Calculated properties

Formula & Space group & System & Functional & Remark & Result \\
\hline
α-cristobalite SiO2(101) with 4.9 single silanols per nm² & - & reaction O-SiMeCl2* + NH3 → O-SiMeCl(NH2)* + HCl (co-reactant's ligand exchange; following O-H* + SiMeCl3 → O-SiMeCl2* + HCl; the grafted Si is bonded to one O of the surface), 1.63 nm² cell & HSE06-D3(BJ)//r²SCAN+rVV10 with a ωB97M-V cluster correction & r2SCAN+rVV10 missed its lab check on barriers & activation barrier (largest rise from a minimum to a saddle) 0.77 eV; transition-state energy (relative to the separated reactants) 0.12 eV; reverse barrier (from an intermediate) 0.44 eV; overall barrier (largest rise from any state to a later one, desorption included) 0.84 eV \\
thermal ALD of Ni2Si on Ni-terminated δ-Ni2Si(100) (axes b < a < c) from Ni(Me-amd)2, then SiHCl3, then H2 & - & doses: 10 Pa for 2 s then 100 Pa for 10 s then 100 Pa for 10 s, with 5 s purges, Me-amd: N,N'-dimethylacetamidinate & a mean-field microkinetic model on r²SCAN+rVV10//rev-vdW-DF2 (worse than guessing on published processes) & this model missed its lab check; growth from the precursor alone may be false; the precursor already loosens a ligand as it lands; the model has no sink for the precursor's carbon, so any that stays limits growth; unlimited, CVD-like growth from an endless supply of gas, off the film's composition & net Ni growth per cycle (100 °C) 31 atoms/nm²; net Si growth per cycle (100 °C) 0.091 atoms/nm² \\
homogeneous gas-phase protolytic reaction between Ta(CH3)3Cl2 and HCOOH producing Ta(HCOO)(CH3)2Cl2 and CH4 & - & - & CCSD(T)//ωB97X-D3(BJ) & the same calculation in ωB97M-V missed its lab check on transition metals' reaction enthalpies & reaction enthalpy at 298 K -150.1 kJ/mol \\
the reaction Al(CH3)ClF* → Al(CH3)F* + Cl* on Al-terminated D023-ZrAl3(110) & - & - & RPBE//rev-vdW-DF2 & this method puts whole depositions too far uphill & reaction energy (each species adsorbed separately) -0.03 eV \\
hydroxylated SnO2(110) surface of rutile carrying 4.7 terminal plus 4.7 bridging OH per nm² & - & C atom (in CHO2; bonded to H and 2 O) of the adsorbed product of the step OH* + HCOOH → O2CH* + H2O, areal coverage of 0.78 per square nanometer & r²SCAN ΔSCF on r²SCAN+rVV10 geometries & its lab check passed, but had no case like this; the product may have lower forms; less sure, as electrons probably drifted into a level that the hole pulls down & core-level C 1s binding energy (from the vacuum level of the adsorbate-free surface, calibrated to one measured line) 294.00 eV \\
sapphire (aluminum(III) oxide) & - & Ga-for-Al substitution paired with a N-for-O substitution (Ga(Al)–N(O)), charge +4, C1 symmetry, local vibrational mode: the highest of 2 & DFT (r2SCAN) & its lab check passed, but had no case like this & harmonic wavenumber 1035 cm-1; harmonic wavenumber (¹⁵N in place of ¹⁴N at the defect's N) 1015 cm-1; harmonic wavenumber (¹⁸O in place of ¹⁶O at an O 1.37 Å from the defect's N) 1019 cm-1 \\
AlP (aluminum monophosphide) & F-43m & (111) surface, slab thickness 19.0 Å, 1×1 cell, relaxed, interplanar spacing at the cleavage plane 2.37 Å, terminations Al and P, P side, outermost P site & DFT (r2SCAN) & may depend on the slab's thickness & outward displacement from the bulk site -0.09 Å; lateral displacement from the bulk site 0.00 Å; Bader charge -1.68 e; shortest P-Al distance 2.329 Å; atomic magnetic moment 0.15 μB \\
dissociation of adsorbed SiHCl3 into SiHCl2* and Cl* on the Co/Si-terminated (100) surface of CoSi at an EtCp precoverage of 1.9 nm⁻² & - & surface cell area 1.56 nm² & harmonic transition-state theory on RPBE//rev-vdW-DF2 & DFT didn't follow the whole path & log10 of the backward rate constant in s⁻¹ (300 °C, per site at unit coverages) -0.4 \\
reaction Rh(Me-amd)(CO)2* → Rh(Me-amd)(CO)* + CO* on Rh(111) precovered with 10.2 H per nm² & - & 1.57 nm² cell, Me-amd: N,N'-dimethylacetamidinate & harmonic transition-state theory on r²SCAN+rVV10//rev-vdW-DF2 & the same calculation in rev-vdW-DF2 missed its lab check on clean surfaces' barriers; the slab's lower magnetic state isn't used; may be too fast, as any rise to the separated fragments isn't counted & log10 of the reaction probability per collision from the gas (300 °C, if the layer doesn't block it) 0.0 \\
bare anatase TiO2(101) & - & surface Ti atom (bonded to 5 O, and to Cl of the adsorbate; 0.8 Å below the adsorbate-free surface's top heavy atom) beside reacted SiH2Cl2 (split into ClH2Si (on O and Ti) and Cl (on Ti)), coverage 0.86 per nm² & r²SCAN ΔSCF on r²SCAN+rVV10 geometries & its lab check passed, but had no case like this; its calibration, in a metal, may not carry over; other products may be lower; less sure for a transition metal in a compound & core-level Ti 2p3/2 binding energy (from the vacuum level of the adsorbate-free surface, calibrated to one measured line) 463.29 eV \\
rhombohedral lanthanum aluminium oxide & R-3c & Hf-for-Al substitution paired with a Sr-for-La substitution (Hf(Al)–Sr(La)), charge 0, atom: O with 1 Al at 1.85 Å, 1 Hf at 2.01 Å, 3 La at 2.53 to 2.99 Å and 1 Sr at 2.79 Å, 2.0 Å from the defect & r²SCAN ΔSCF & such values missed their lab check & core-level O 1s binding-energy shift (relative to the perfect crystal) 0.28 eV; initial-state part of the O 1s shift (relative to the perfect crystal) 0.33 eV; final-state (screening) part of the O 1s shift (relative to the perfect crystal) -0.05 eV \\
interstitial W in amorphous Ga2O3 & - & +5 charge state, average over supercells & DFT (r2SCAN) & a learned potential made the glass; charge or spin leaves the guest in some cells & Bader charge of W (at the start of migration) 2.98 e; net spin moment (at the start of migration) 1 μB; distance from W to its nearest atom (at the start of migration) 1.81 Å; strain energy of the glass (at the start of migration) 13.02 eV \\
In-Ga-Zn oxide (amorphous, 1:1:4 metal atomic ratio) & - & Ga atom (bonded to 4 O; 2.83 Å from the defect) at interstitial H (charge +1; as a hydroxyl; nearest metals Zn at 2.4 Å, Ga at 2.4 Å, Zn at 2.6 Å, In at 2.7 Å and Ga at 2.8 Å) & DFT (r2SCAN) & such values missed their lab check; a learned potential made the glass; includes a lasting rearrangement of the glass & quadrupole coupling C_Q of ⁷¹Ga 16.7 MHz; field-gradient asymmetry η 0.20 \\
amorphous HfO2 on an amorphous SiO2 substrate & - & O atom (bonded to 3 Hf at 1.97 to 2.09 Å; 3.8 Å from the defect's centre; 3.2 Å into the amorphous HfO2 from the other interface) at an O vacancy (charge +1; spin moment 1 μB; 5.5 Å into the amorphous HfO2 from the interface) in a stack & r²SCAN ΔSCF on HSE06 geometries & atoms' shifts narrowly missed their lab check; one small model of the interface; the mean of any spin-split line & core-level O 1s binding-energy shift (relative to the mean line inside the amorphous HfO2 without the defect) -0.08 eV \\
the gas-phase ligand exchange RuOF4 + AlH(CH3)2 → RuH(O)F3 + Al(CH3)2F & - & - & ωB97M-V//ωB97X-D3(BJ) & - & Eckart tunneling factor at the highest transition state (100 °C) 1; Eckart tunneling factor at the highest transition state (200 °C) 1; Eckart tunneling factor at the highest transition state (300 °C) 1; Eckart tunneling factor at the highest transition state (400 °C) 1 \\
bare (0001)-oriented Ru & - & band of the skeletal bend at CH bonded to two C and two Ru (mixed with the skeletal bend at CH bonded to two C and Ru; Ru-C stretch of CH bonded to two C and Ru; one mode per cell) at the reacting site before the step C5H5* → C5H4* + H* (earlier: Cp is adsorbed alone), cell area 1.0 nm² & DFT (PBEsol) & such values missed their lab check in r2SCAN+rVV10 & harmonic wavenumber 595 cm-1 \\
gaseous Hf(vinyl)(OMe)3 & - & name: trimethoxo(vinyl)hafnium & binary-encounter-Bethe (BEB) theory on G0W0 levels//ωB97X-D3(BJ) & not checked against measurements & electron-impact ionization rate coefficient (Maxwellian electrons, kT = 2 eV) 6.7e-16 m³/s; electron-impact ionization rate coefficient (Maxwellian electrons, kT = 3 eV) 5.3e-15 m³/s; electron-impact ionization rate coefficient (Maxwellian electrons, kT = 5 eV) 3.3e-14 m³/s; electron-impact ionization rate coefficient (Maxwellian electrons, kT = 10 eV) 1.7e-13 m³/s \\
gaseous PMe3 & - & name: trimethylphosphine & binary-encounter-Bethe (BEB) theory on G0W0 levels//ωB97X-D3(BJ) & not checked against measurements & electron-impact ionization rate coefficient (Maxwellian electrons, kT = 2 eV) 4.8e-16 m³/s; electron-impact ionization rate coefficient (Maxwellian electrons, kT = 3 eV) 3.4e-15 m³/s; electron-impact ionization rate coefficient (Maxwellian electrons, kT = 5 eV) 2.1e-14 m³/s; electron-impact ionization rate coefficient (Maxwellian electrons, kT = 10 eV) 1e-13 m³/s \\
tetragonal BaTiO3 & P4mm & Sr on Ba's site & DFT (r2SCAN) & the perfect host is probably unstable at 0 K; this charge state isn't settled & distance from the Sr atom to its nearest neighbour, O (charge +2) 2.48 Å; displacement of the Sr atom from the lattice site (charge +2) 0.20 Å \\
Mg/Si co-doped rocksalt Al0.67Sc0.33N with 2.08% Mg and 2.08% Si on the cation sites & - & fully relaxed Al30Sc16SiMgN48 supercell, one special quasi-random structure & DFT (PBEsol) & the same calculation in r2SCAN+rVV10 missed its lab check & energy relative to the wurtzite phase 32.7 meV per formula unit \\
Hf0.25Zr0.75O2:Y (6.25 cat%) in the monoclinic P21/c phase with compensating V_O on 1.56% of sites & - & fully relaxed Zr23Hf7Y2O63 supercell, one special quasi-random structure & DFT (LDA) & - & shortest edge of the pseudocubic cell 5.113 Å; middle edge of the pseudocubic cell 5.174 Å; longest edge of the pseudocubic cell 5.263 Å \\
amorphous InGaZnO4 with 6.9 OH per nm² & - & band of the rock of CH3 bonded to Al (2 modes per cell) at the reacting site before the step O-AlMe(OiPr)* + H2O → O-Al(OH)(OiPr)* + CH4 (earlier: AlMe2(OiPr) monomer binds at O-H and loses Me as CH4), 1.2 nm² cell & r²SCAN+rVV10 & one small patch, and a learned potential made the glass & share of the named motion in the band 64 % \\
a-InGaO (In:Ga = 1:2) & - & O atom (bonded to 3 Ga at 1.89 to 1.96 Å), melt-quench model no. 4, without defects & DFT (r2SCAN) & such values missed their lab check; a learned potential made the glass & quadrupole coupling C_Q of ¹⁷O 5.87 MHz; field-gradient asymmetry η 0.37 \\
reconstructed hydroxylated (0001) surface of hexagonal La2O3 with 5.0 of its OH groups per nm² replaced by bromine & - & reaction OH(surface) + 1/2 Br2(g) → Br(surface) + 1/2 O2(g) + 1/2 H2(g), 1.20 nm² surface cell & rev-vdW-DF2//r²SCAN+rVV10 & not checked against measurements; a rebuilt layer, which a real surface needn't reach & mean reaction energy (from zero up to this coverage) 1.06 eV \\